Within rev-vdW-DF2, the reaction Ti(cyclo[CCHCHCHCH])(Cp)* → Ti(Cp)* + cyclo[CCHCHCHCH]* on Al-terminated Al3Ti(110) (remark: this method puts whole depositions too far uphill) is found to have a ΔE_rxn (species adsorbed separately) of 0.36 eV.
Within optB88-vdW//rev-vdW-DF2, the reaction SiHCl* → SiCl* + H* on Rh(111) (remark: not checked against measurements) is found to have a ΔE_rxn (species adsorbed separately) of -0.64 eV.
Within r2SCAN+rVV10//rev-vdW-DF2, CF2* → CF* + F* on Ru(0001) precovered with 3.9 C/nm² (A = 1.02 nm²) (remark: not checked against measurements; the search may have missed a lower arrangement of the layer) is found to have a ΔE_rxn (species adsorbed separately) of -0.67 eV.
Within optB88-vdW//rev-vdW-DF2, (CH3)2NNH2* decomposition to CH3N(CH2)NH2* + H* over Mo/N-terminated β-Mo2N(001) (remark: not checked against measurements) is found to have a ΔE_rxn (species adsorbed separately) of -0.43 eV.
The reaction C2H3O* → CH3* + CO* at a full inhibitor layer of acetic acid (bound by AcOH → C2H3O* + O* + ½ H2; 3.9 per nm²) on bare Mo(110) (1.54 nm² cell) was studied in RPBE//r2SCAN+rVV10 (remark: r2SCAN+rVV10 missed its lab check on layers' densities and losses; the products may lie far above their lowest places), where its reaction energy ΔE, products in the adsorbed state equals 1.06 eV.
The etch step ClF3(g) → ClF2 (near the surface, with no covalent bond to it) + F (on 1 C), where the ClF2 is held as an anion (ClF3 breaking its Cl-F bond) on free sheet of graphene (cell area 1.30 nm²) was studied in rev-vdW-DF2//r2SCAN+rVV10 (remark: not checked against measurements), where its reaction energy ΔE_r from the isolated reactants to the product equals -0.72 eV.
Within rev-vdW-DF2, the reaction chain-C6* → CCCC* + C2* on Co/Si-terminated CoSi(100) (chain-C6: a chain of bare carbon atoms) (remark: not checked against measurements) is found to have a ΔE_rxn (species adsorbed separately) of 0.56 eV.
the reaction SiF2N(CH3)2* → N(CH3)2* + SiF2* on Ni/Si-terminated NiSi(111) was studied in rev-vdW-DF2 (remark: not checked against measurements), where its ΔE_rxn (species adsorbed separately) equals 0.24 eV.